Computed values

LDA gives a (001)-oriented film of Ca₂In₂Bi₃ (approximately 10 Å in thickness, {0001}-oriented in the parent hexagonal frame, thallium in place of the outermost indium) a density of states within about 0.2 eV of the Fermi level of 0.371 states/eV per atom. HSE06 predicts that a (001)-oriented TaCo₂B₄ surface (Immm) (t_film = 18.5 Å) has a density of states within about 0.2 eV of the Fermi level of 0.270 states/eV per atom. HSE06 predicts that a (001)-oriented BaPd₄Ge₄ surface (I4/m) (t_film = 7.2 Å) has a density of states within about 0.2 eV of the Fermi level of 0.353 states/eV per atom. HSE12s predicts that a (010)-oriented Ba₂Au₆AgZn surface (C2/m) (t_film = 6.9 Å) has a work function of 3.81 eV. LDA predicts that a (100)-oriented Ga₄Al₂AsSb₅ surface (C2) (t_film = 6.4 Å) has an electron affinity of 4.74 eV. r²SCAN predicts that NbCo₄Au (F4̄3m) has a density of states within about 0.4 eV of the Fermi level of 0.995 states/eV per atom, a spin polarisation near the Fermi level of -52.94 % and a largest spin moment on one atom of 1.812 μB. MS1 predicts that the (100) surface of LaAu2GaSn (P4/nmm) (6.8 Å film) has a work function of 3.92 eV. r2SCAN+rVV10 predicts that MgFeSn₂O₆ (R3) (remark: doubtful: the run may have ended in a false, metastable or unconverged electronic or spin state) has a density of states within about 0.4 eV of the Fermi level of 0.286 states/eV per atom, a spin polarisation near the Fermi level of -94.77 % and a largest spin moment on one atom of 3.591 μB. r2SCAN+D3(BJ)-ATM gives a nanosheet of AsSBr (P2₁/m) (2-layer) an ionization energy of 6.41 eV. SG4 predicts that the neutral P_As defect in In₃P₂As (P6₃mc) (36-atom cell, μi = μi(pure element)) has a formation energy of -0.07 eV. vdW-DF-C09 predicts that the In_Bi defect (5-fold site) in BaAg₂Bi₂ (Cmme) (1/12 substitution) (remark: doubtful) has a density of states within about 0.4 eV of the Fermi level of 0.327 states/eV per atom. PBEsol gives the Fe_Zn defect (site 1 of 3) in ordered Hg₀.₄Zn₀.₆Se (Cm) (1/9 substitution) a substitution energy of 1.59 eV. vdW-DF3-opt1 predicts that a (112̄0)-oriented Zr₂PbC MAX phase surface (t_film = 8.4 Å) (remark: doubtful: it includes the strain energy of another functional's geometry) has a surface energy of 2.02 J/m2. r2SCAN+rVV10+SOC gives CaPd₂GaGe (P4/nmm) a density of states within about 0.2 eV of the Fermi level of 0.515 states/eV per atom. r2SCAN+D3(BJ)-ATM predicts that a (010)-oriented InAl₂P₂Sb surface (Imm2) (t_film = 12.4 Å) has an electron affinity of 4.22 eV. r²SCAN gives the neutral Nᵢ defect in RhCu₂Al₃ (P3̄m1) (36-atom cell, μi = μi(pure element)) a formation energy of 0.96 eV. HSE12s predicts that a nanosheet of TaNi₂Te₂ (Pnma) (1 monolayer) has a calculated band gap of 0.00 eV. HSE12s predicts that a (100)-oriented Mg₃Si₂ surface (P4₃2₁2) (t_film = 10.4 Å) has a work function of 3.56 eV. optB86b-vdW gives a (100)-oriented UCu₂Ge₂ surface (I4/mmm) (t_film = 7.9 Å) (remark: doubtful) a work function of 4.24 eV. PBEsol gives the neutral Oᵢ defect in Fe₂ZrO₅ (Cmcm) (48-atom host supercell) a net spin moment of the cell of 0.000 μB and a largest spin moment on one atom of 3.712 μB. HSE06 predicts that ordered Cd₀.₄Hg₀.₆Te (Imm2) has a calculated band gap of 0.51 eV. HSE06 predicts that a (001)-oriented CaPtGe surface (P2₁/c) (t_film = 7.0 Å) (remark: doubtful: it includes the strain energy of another functional's geometry) has a surface energy of 1.35 J/m2. LAK gives the (11-20) surface of B2PSb (R3m) (8.6 Å film) an ionization energy of 5.11 eV. r2SCAN-L gives Y₂PtSi₃ (P6/mmm) a density of states within about 0.4 eV of the Fermi level of 0.324 states/eV per atom.